a-SiO2 with an OH site density of 4.1 sites/nm², (cyclopentadienyl)tris(dimethylamido)hafnium adsorbed, slab cell with a surface area of 1.45 nm² by transition-state theory on HSE06-D3(BJ)//r²SCAN+rVV10 (remark: not checked against measurements; one patch of a glass that a learned potential made; the slab has a lower form) → Arrhenius activation energy for molecular desorption (250 °C) 1.28 eV, lg(k_des/s⁻¹), molecular desorption, T = 150 °C 5.4, lg(k_des/s⁻¹), molecular desorption, T = 250 °C 8.3, lg(k_des/s⁻¹), molecular desorption, T = 350 °C 10.3, lg(k_des/s⁻¹), molecular desorption, T = 450 °C 11.7